Computed values

* beta-CSi, Co replacing Si (CoSi), ground-state configuration in each charge state: HSE06 (remark: the spin is unsure; it may have changed its form; not checked against measurements) (0/-1) charge transition level above the VBM at +1% strain under uniaxial stress along [110], most favorable defect orientation 1.293 eV